When a C atom (bonded to H, 2 C and Hf; one of 5 alike) of intact adsorbed HfCp(NMe2)3 on bare Ru(0001) (coverage 0.99 per nm²) is calculated with r2SCAN+rVV10, the d_C-H is 1.08 Å, the shortest C–C bond length is 1.40 Å, the upper end of the C–C bond-length range is 1.42 Å, the d_C-Hf is 2.63 Å and the z − z(top heavy atom of the adsorbate-free surface) is 5.1 Å.
When a C atom (bonded to 3 H and Si; C-Si 1.88 Å) of intact adsorbed SiMe2(NMe2)2 on am-Al₂O₃ with a surface OH concentration of 7.2 per nm² (adsorbed at an areal density of 0.90/nm²) is calculated with r2SCAN+rVV10 (remark: one small patch, and a learned potential made the glass; the surface is metastable, as it has a lower form), the d_C-H is 1.09 Å and the z − z(top heavy atom of the adsorbate-free surface) is 2.8 Å.